Calculated properties

We ran HSE03 on a ScGaAlN3(11-20) slab [P3m1, no. 156] (4.8 Å film) and found that its ionization energy is 4.96 eV.